{"compound": "ordered Hf0.5Zr0.5Se2", "space_group": "R-3m", "method": "PBEsol", "volume [Å³/atom]": 21.1}